{"formula": "individual Mn adatom on Ru(0001) at +3% (tensile) in-plane biaxial strain", "xc": "r²SCAN+rVV10", "remark": "the program warned about an electronic state", "distance to the closest Ru atom at the transition state for the easiest surface hop [Å]": 2.49, "transition-state height above the clean surface's topmost atom, for the lowest-barrier hop [Å]": 1.97, "net Bader charge at the saddle point of the lowest-energy hopping path [e]": 0.57, "adatom spin moment magnitude (Hirshfeld) at the lowest-barrier hopping saddle point [μB]": 4.56}